Relaxed structures from a DFT study of Ni on Ga's site at the As core of the 30° Shockley partial in GaAs (F-43m)

They can include metastable forms and reference structures, such as a clean host or a free molecule. Learned potentials proposed many of the starting structures, and made any amorphous part.

The defect in the dipole's cell (As288Ga287Ni, charge -1, net moment 2 μB), relaxed in r2SCAN:
576
Lattice="21.4436 -19.6645 0.9696 20.3312 19.6645 -0.8532 0 0 16.0337" pbc="T T T"
As 12.493 9.4 -0.366
Ga 28.722 10.23 -0.284
As 17.188 6.124 -0.19
As 24.149 6.122 -0.154
Ga 19.507 6.935 -0.155
Ga 26.455 6.938 -0.205
As 19.486 9.39 -0.166
As 26.426 9.389 -0.207
Ga 14.827 10.21 -0.238
Ga 21.802 10.205 -0.158
As 14.855 12.673 -0.208
Ga 24.214 3.669 -0.101
As 21.805 12.66 -0.12
Ga 17.186 13.486 -0.132
Ga 24.116 13.479 -0.146
As 24.139 15.932 -0.068
As 17.252 15.943 -0.045
Ga 19.584 16.778 -0.016
Ga 26.86 -2.859 0.234
Ga 12.98 -2.868 0.29
As 31.643 -3.586 0.393
Ga 10.727 -6.284 0.474
Ga 31.624 -6.069 0.492
As 10.757 -3.879 0.488
As 8.392 -7.002 0.602
Ga 6.104 -2.896 0.731
Ga 34 -2.807 0.861
As 6.137 -0.427 0.881
Ga 3.904 0.442 0.976
As 41.225 -0.423 1.103
Ga 38.936 0.412 1.162
As 4.221 2.885 1.207
As 34.163 -0.364 1.28
Ga 6.589 3.68 1.264
As 6.64 6.139 1.368
Ga 34.489 3.751 1.506
As 34.526 6.193 1.537
Ga 8.992 6.912 1.543
Ga 11.329 10.248 1.612
As 11.418 2.788 1.669
As 32.189 2.997 1.675
As 13.684 6.12 1.711
Ga 29.907 7 1.673
As 29.891 9.438 1.697
As 9.569 -0.626 1.822
Ga 13.729 3.657 1.778
Ga 27.677 3.679 1.848
As 27.621 6.136 1.79
Ga 16.009 6.937 1.798
As 15.998 9.397 1.781
As 22.959 9.387 1.842
Ga 18.323 10.21 1.836
Ga 25.269 10.201 1.806
As 25.262 12.651 1.839
As 18.422 2.853 1.899
As 25.381 2.855 1.907
Ga 20.734 3.665 1.914
As 20.675 6.119 1.857
Ga 22.987 6.933 1.851
As 18.339 12.667 1.874
Ga 20.659 13.486 1.895
As 23.217 -0.421 2.042
As 30.043 -0.407 1.953
Ga 11.776 0.366 2.046
Ga 25.517 0.402 2.005
As 20.71 15.943 1.981
Ga 23.027 16.775 1.964
As 16.247 -0.417 2.082
Ga 18.548 0.403 2.052
As 18.73 -16.788 2.21
Ga 21.044 -15.958 2.177
As 21.042 -3.685 2.185
Ga 16.399 -2.865 2.211
Ga 23.353 -2.872 2.188
As 21.108 -13.502 2.251
Ga 16.498 -12.665 2.312
Ga 23.43 -12.686 2.261
As 16.501 -10.216 2.334
As 23.451 -10.229 2.288
Ga 18.811 -9.403 2.29
Ga 25.777 -9.417 2.331
As 18.788 -6.952 2.271
As 25.768 -6.959 2.304
Ga 21.1 -6.137 2.254
As 14.109 -3.698 2.301
As 28.052 -3.68 2.281
Ga 30.373 -2.821 2.319
Ga 14.153 -6.148 2.35
Ga 28.094 -6.137 2.375
Ga 9.558 -3.009 2.428
Ga 32.17 0.656 2.376
As 30.452 -10.269 2.478
Ga 11.875 -9.433 2.469
As 11.859 -6.992 2.498
As 32.793 -6.937 2.532
Ga 7.233 -6.199 2.622
As 7.251 -3.759 2.681
Ga 35.135 -6.152 2.755
As 35.191 -3.693 2.842
Ga 7.494 0.407 2.772
Ga 37.547 -2.89 2.938
As 2.831 -0.424 2.985
Ga 0.549 0.42 3.042
As 37.79 -0.435 3.148
Ga 35.508 0.368 3.245
As 7.794 2.826 3.264
As 35.616 2.858 3.461
Ga 10.176 3.575 3.595
As 10.164 6.064 3.589
Ga 33.378 6.994 3.562
As 12.494 9.401 3.645
Ga 31.083 3.849 3.69
As 31.05 6.264 3.681
Ga 12.492 6.923 3.69
Ga 28.736 10.226 3.722
As 14.921 2.848 3.832
As 28.84 2.862 3.84
As 17.186 6.121 3.82
Ga 26.462 6.948 3.8
As 19.488 9.391 3.842
As 26.432 9.399 3.799
Ga 14.825 10.217 3.773
As 14.846 12.681 3.804
As 21.913 2.852 3.927
Ga 17.244 3.665 3.886
Ga 24.215 3.669 3.905
As 24.157 6.123 3.852
Ga 19.507 6.935 3.855
Ga 21.805 10.209 3.851
As 21.816 12.666 3.887
Ga 17.179 13.487 3.881
Ga 24.131 13.487 3.861
As 24.182 15.946 3.937
As 19.757 -0.418 4.048
Ga 22.052 0.401 4.033
Ga 28.912 0.381 3.977
As 17.234 15.944 3.976
Ga 19.563 16.775 3.999
As 26.627 -0.423 4.053
Ga 15.053 0.402 4.073
As 22.184 -16.782 4.175
Ga 17.578 -15.961 4.232
Ga 24.515 -15.954 4.186
As 17.575 -3.689 4.211
As 24.531 -3.693 4.216
Ga 19.875 -2.868 4.179
Ga 26.848 -2.867 4.25
As 12.734 -0.438 4.188
As 17.639 -13.502 4.3
As 24.587 -13.498 4.269
Ga 19.951 -12.683 4.264
Ga 26.922 -12.689 4.331
As 19.966 -10.226 4.291
As 26.953 -10.226 4.35
Ga 22.283 -9.411 4.289
As 15.326 -6.961 4.339
As 22.266 -6.957 4.268
Ga 17.629 -6.139 4.276
Ga 24.587 -6.146 4.292
Ga 12.944 -2.882 4.301
As 13.049 -10.236 4.44
Ga 15.349 -9.407 4.351
As 29.3 -6.937 4.405
As 31.66 -3.584 4.398
Ga 29.289 -9.414 4.455
Ga 10.675 -6.14 4.496
Ga 31.63 -6.068 4.497
As 10.641 -3.667 4.515
As 8.386 -6.992 4.61
Ga 6.172 -2.902 4.731
As 6.409 -0.438 4.837
Ga 34.04 -2.845 4.853
Ga 4.089 0.416 4.949
Ga 32.255 0.652 4.86
As 41.152 -0.424 5.135
Ga 38.866 0.416 5.206
As 4.25 2.874 5.205
As 34.379 -0.43 5.275
Ga 6.603 3.674 5.264
As 6.649 6.137 5.367
Ga 34.51 3.756 5.486
As 34.534 6.197 5.546
As 32.227 2.977 5.638
Ga 8.992 6.924 5.554
Ga 11.329 10.253 5.621
As 11.384 2.782 5.71
As 13.676 6.109 5.728
Ga 29.902 7.008 5.711
As 29.89 9.444 5.718
Ga 13.723 3.642 5.806
Ga 27.668 3.684 5.827
As 27.616 6.14 5.799
Ga 16.006 6.931 5.809
As 15.997 9.392 5.787
Ga 18.323 10.206 5.843
Ga 25.27 10.199 5.816
As 30.242 -0.35 5.946
As 18.437 2.855 5.908
As 25.373 2.855 5.916
Ga 20.746 3.669 5.921
As 20.68 6.122 5.865
Ga 22.992 6.934 5.856
As 22.96 9.387 5.851
As 25.259 12.648 5.853
As 18.343 12.663 5.879
Ga 20.663 13.486 5.899
As 16.306 -0.422 6.046
Ga 18.594 0.405 6.031
Ga 25.48 0.401 6.042
As 20.718 15.943 5.978
Ga 23.036 16.781 5.958
As 23.191 -0.423 6.066
As 18.716 -16.785 6.223
Ga 21.033 -15.955 6.19
As 21.039 -3.687 6.199
Ga 16.411 -2.873 6.205
Ga 23.35 -2.873 6.2
As 21.103 -13.5 6.262
Ga 16.504 -12.662 6.32
Ga 23.425 -12.678 6.272
As 16.503 -10.213 6.349
As 23.452 -10.222 6.297
Ga 18.812 -9.403 6.301
Ga 25.78 -9.409 6.342
As 18.787 -6.952 6.285
As 25.777 -6.949 6.312
Ga 14.164 -6.159 6.348
Ga 21.098 -6.139 6.266
As 14.121 -3.71 6.286
As 28.076 -3.661 6.286
Ga 30.401 -2.784 6.317
Ga 11.633 0.38 6.262
Ga 11.878 -9.44 6.446
As 11.867 -7.002 6.445
Ga 28.106 -6.124 6.381
As 30.452 -10.262 6.487
As 32.79 -6.934 6.544
Ga 7.231 -6.21 6.64
Ga 9.53 -3.006 6.638
As 7.229 -3.771 6.725
Ga 35.13 -6.148 6.775
As 35.175 -3.688 6.878
As 2.872 -0.417 6.926
Ga 37.526 -2.878 6.96
Ga 0.583 0.421 6.999
Ga 7.358 0.432 6.962
As 37.706 -0.417 7.205
As 9.526 -0.613 7.265
Ga 35.411 0.446 7.335
As 7.764 2.853 7.293
As 35.599 2.904 7.482
Ga 10.161 3.596 7.639
As 10.157 6.078 7.602
Ga 33.371 7 7.571
Ga 31.084 3.731 7.676
As 31.069 6.184 7.68
Ga 12.49 6.929 7.704
As 12.495 9.405 7.652
Ga 28.724 10.229 7.734
As 14.948 2.85 7.843
As 28.812 2.886 7.838
As 17.195 6.131 7.829
Ga 26.457 6.939 7.812
As 26.427 9.39 7.81
Ga 14.829 10.213 7.781
As 14.856 12.675 7.81
Ga 28.998 0.441 7.911
As 21.913 2.851 7.94
Ga 17.259 3.678 7.892
Ga 24.216 3.67 7.916
As 24.151 6.123 7.863
Ga 19.514 6.94 7.863
As 19.489 9.394 7.852
Ga 21.805 10.208 7.86
As 21.808 12.663 7.897
Ga 17.187 13.487 7.885
Ga 24.118 13.48 7.871
As 24.142 15.934 7.948
As 26.698 -0.41 8.029
As 17.252 15.944 7.972
Ga 19.584 16.778 8.001
As 12.974 -0.455 8.148
As 19.73 -0.416 8.071
Ga 15.219 0.41 8.055
Ga 22.028 0.398 8.055
As 22.194 -16.783 8.175
Ga 17.579 -15.957 8.248
Ga 24.526 -15.957 8.186
As 17.563 -3.686 8.224
As 24.541 -3.685 8.222
Ga 19.866 -2.867 8.19
As 17.639 -13.499 8.311
As 24.59 -13.501 8.27
Ga 19.951 -12.681 8.276
Ga 26.927 -12.698 8.336
As 19.97 -10.225 8.301
Ga 22.286 -9.408 8.299
As 22.272 -6.953 8.277
Ga 17.619 -6.137 8.288
Ga 24.593 -6.14 8.3
Ga 12.995 -2.912 8.307
Ga 26.86 -2.859 8.25
As 26.953 -10.232 8.357
Ga 15.337 -9.404 8.364
As 15.312 -6.953 8.357
As 29.295 -6.939 8.416
As 31.643 -3.585 8.41
As 13.028 -10.215 8.453
Ga 29.288 -9.415 8.466
Ga 10.734 -6.296 8.495
Ga 31.624 -6.068 8.51
As 10.762 -3.889 8.509
As 8.395 -7.003 8.619
Ga 6.108 -2.897 8.748
Ga 34 -2.807 8.878
As 6.152 -0.425 8.895
Ga 3.913 0.442 8.993
As 41.225 -0.423 9.122
Ga 38.936 0.412 9.18
As 4.227 2.885 9.224
As 34.162 -0.364 9.297
Ga 6.595 3.68 9.296
As 6.642 6.141 9.388
Ga 34.488 3.75 9.524
As 34.526 6.193 9.555
Ga 8.991 6.92 9.577
Ga 11.329 10.251 9.632
As 11.429 2.803 9.704
As 32.189 2.997 9.692
As 13.689 6.128 9.733
Ga 29.908 7.002 9.691
As 29.893 9.442 9.715
As 9.608 -0.61 9.794
Ga 13.743 3.667 9.811
As 27.622 6.138 9.808
Ga 16.014 6.943 9.818
As 16.001 9.401 9.798
Ga 25.272 10.206 9.823
As 18.433 2.858 9.921
As 25.381 2.856 9.924
Ga 20.743 3.671 9.932
Ga 27.678 3.681 9.866
As 20.68 6.124 9.876
Ga 22.991 6.938 9.868
As 22.963 9.391 9.86
Ga 18.325 10.213 9.854
As 18.341 12.67 9.892
As 25.267 12.657 9.857
Ga 20.661 13.488 9.912
As 30.042 -0.407 9.97
Ga 25.518 0.403 10.023
As 20.713 15.944 9.997
Ga 23.03 16.776 9.981
As 16.292 -0.414 10.111
As 23.218 -0.419 10.061
Ga 11.813 0.39 10.111
Ga 18.581 0.408 10.074
As 18.73 -16.788 10.227
Ga 21.043 -15.958 10.194
As 21.043 -3.685 10.204
Ga 16.408 -2.864 10.227
Ga 23.354 -2.87 10.205
As 21.108 -13.502 10.269
Ga 16.498 -12.665 10.33
Ga 23.43 -12.685 10.28
As 23.451 -10.228 10.306
Ga 18.812 -9.403 10.308
Ga 25.777 -9.416 10.349
As 18.789 -6.952 10.29
As 25.768 -6.958 10.321
Ga 21.101 -6.137 10.272
As 14.114 -3.688 10.335
As 28.052 -3.679 10.299
Ga 30.372 -2.821 10.336
As 16.502 -10.216 10.354
Ga 14.155 -6.14 10.374
Ga 28.094 -6.136 10.392
Ga 9.568 -2.994 10.446
Ga 32.169 0.656 10.393
As 30.452 -10.264 10.499
Ga 11.876 -9.427 10.49
As 11.861 -6.985 10.525
As 32.793 -6.935 10.55
Ga 7.239 -6.192 10.639
As 7.26 -3.75 10.697
Ga 35.135 -6.151 10.773
Ga 7.514 0.418 10.782
As 35.191 -3.692 10.86
Ga 37.547 -2.89 10.955
As 2.839 -0.424 11.002
Ga 0.555 0.42 11.058
As 37.789 -0.436 11.166
Ga 35.507 0.368 11.262
As 7.82 2.831 11.283
As 35.616 2.858 11.478
As 10.169 6.055 11.609
Ga 33.379 6.996 11.58
Ga 10.22 3.558 11.679
Ga 31.083 3.85 11.707
As 31.05 6.265 11.698
Ga 12.491 6.924 11.715
As 12.495 9.402 11.662
Ga 28.739 10.236 11.74
As 17.189 6.126 11.838
Ga 26.465 6.953 11.817
As 26.435 9.405 11.817
Ga 14.825 10.217 11.791
As 14.847 12.682 11.821
As 14.929 2.854 11.855
As 21.915 2.854 11.947
As 28.84 2.863 11.858
Ga 17.245 3.671 11.905
Ga 24.217 3.671 11.923
As 24.159 6.126 11.87
Ga 19.509 6.939 11.872
As 19.49 9.394 11.86
Ga 21.807 10.212 11.868
As 21.819 12.668 11.904
Ga 17.179 13.488 11.899
Ga 24.133 13.491 11.879
Ga 28.912 0.381 11.995
As 17.235 15.944 11.992
As 24.186 15.948 11.953
Ga 19.564 16.775 12.015
As 19.763 -0.416 12.076
As 26.627 -0.422 12.071
Ga 15.051 0.404 12.071
Ga 22.056 0.402 12.055
As 22.186 -16.782 12.191
Ga 17.578 -15.962 12.249
Ga 24.518 -15.955 12.204
As 17.575 -3.686 12.232
As 24.53 -3.692 12.234
Ga 19.874 -2.867 12.198
As 17.64 -13.503 12.317
As 24.588 -13.499 12.286
Ga 19.951 -12.682 12.282
As 19.966 -10.226 12.309
Ga 22.283 -9.41 12.306
As 22.266 -6.956 12.286
Ga 17.63 -6.135 12.295
Ga 24.586 -6.145 12.31
Ga 26.848 -2.867 12.267
Ga 12.942 -2.807 12.321
As 12.737 -0.357 12.265
Ga 26.924 -12.69 12.352
As 26.953 -10.226 12.367
Ga 15.349 -9.403 12.37
As 15.326 -6.956 12.36
As 29.299 -6.936 12.423
As 31.66 -3.583 12.415
As 13.049 -10.234 12.459
Ga 29.289 -9.411 12.475
Ga 10.675 -6.104 12.517
Ga 31.63 -6.067 12.515
As 10.644 -3.625 12.546
As 8.391 -6.98 12.629
Ga 6.177 -2.897 12.75
Ga 34.04 -2.845 12.87
As 6.43 -0.437 12.852
Ga 32.255 0.651 12.877
Ga 4.105 0.415 12.965
As 41.154 -0.424 13.149
Ga 38.867 0.416 13.221
As 4.254 2.873 13.22
As 34.378 -0.43 13.292
Ga 6.61 3.664 13.282
As 6.654 6.131 13.383
Ga 34.51 3.756 13.502
As 34.535 6.197 13.562
Ga 8.999 6.919 13.572
Ga 11.329 10.252 13.638
As 11.386 2.621 13.722
As 32.227 2.977 13.655
As 13.667 6.087 13.742
Ga 29.902 7.011 13.728
As 29.89 9.447 13.734
Ga 13.662 3.606 13.812
Ga 27.669 3.685 13.844
As 27.617 6.141 13.816
Ga 15.994 6.921 13.825
As 15.993 9.385 13.804
Ga 25.271 10.204 13.833
As 18.433 2.856 13.926
As 25.374 2.856 13.934
Ga 20.742 3.669 13.939
As 20.68 6.122 13.882
Ga 22.991 6.936 13.873
As 22.962 9.389 13.868
Ga 18.319 10.203 13.86
As 18.342 12.661 13.896
As 25.263 12.654 13.871
Ga 20.662 13.485 13.915
As 30.242 -0.35 13.963
As 20.719 15.942 13.995
Ga 23.037 16.781 13.975
As 16.289 -0.416 14.064
As 23.191 -0.423 14.088
Ga 18.578 0.405 14.053
Ga 25.48 0.402 14.061
As 18.716 -16.785 14.239
Ga 21.034 -15.956 14.206
As 21.038 -3.686 14.218
Ga 16.398 -2.863 14.221
Ga 23.348 -2.873 14.218
Ni 11.516 0.249 14.207
As 21.103 -13.5 14.279
Ga 16.504 -12.662 14.336
Ga 23.425 -12.678 14.288
As 23.452 -10.222 14.314
Ga 18.812 -9.401 14.319
As 18.786 -6.95 14.303
As 25.777 -6.949 14.329
Ga 21.098 -6.138 14.284
As 14.107 -3.691 14.302
As 28.075 -3.66 14.303
Ga 30.401 -2.784 14.334
As 16.503 -10.213 14.365
Ga 25.78 -9.409 14.359
Ga 14.158 -6.139 14.362
Ga 28.106 -6.123 14.399
As 30.453 -10.265 14.504
Ga 11.876 -9.43 14.462
As 11.864 -6.99 14.46
As 32.79 -6.934 14.561
Ga 7.235 -6.195 14.657
As 7.238 -3.755 14.745
Ga 9.526 -2.927 14.675
Ga 35.13 -6.148 14.792
As 35.176 -3.688 14.895
As 2.874 -0.416 14.937
Ga 37.527 -2.878 14.976
Ga 0.586 0.42 15.012
Ga 7.379 0.408 14.994
As 37.706 -0.417 15.221
As 9.58 -0.539 15.34
As 7.761 2.841 15.308
Ga 35.411 0.446 15.352
As 35.6 2.904 15.498
Ga 10.178 3.552 15.597
As 10.16 6.052 15.609
Ga 33.371 7 15.585
Ga 31.085 3.732 15.692
As 31.069 6.184 15.695
Ga 12.484 6.921 15.712
As 14.927 2.838 15.845
Ga 28.999 0.441 15.928
As 28.813 2.886 15.855
Ga 17.236 3.668 15.904
As 26.699 -0.41 16.047
As 21.91 2.85 15.957
As 12.865 -0.434 16.064
As 19.718 -0.416 16.091
Ga 15.128 0.388 16.054
Ga 22.019 0.398 16.074
As 22.195 -16.783 16.19
Ga 24.527 -15.958 16.2
As 17.556 -3.682 16.239
As 24.541 -3.685 16.239
Ga 19.859 -2.866 16.207
Ga 17.579 -15.957 16.265
As 17.639 -13.499 16.328
As 24.591 -13.501 16.285
Ga 19.951 -12.681 16.292
Ga 26.929 -12.701 16.348
As 19.97 -10.225 16.317
Ga 22.286 -9.409 16.315
As 22.272 -6.954 16.293
Ga 17.616 -6.133 16.305
Ga 24.593 -6.14 16.316
As 26.954 -10.234 16.373
Ga 15.336 -9.402 16.377
As 15.309 -6.952 16.367
As 29.296 -6.939 16.432
As 13.028 -10.215 16.465
Ga 29.288 -9.416 16.48
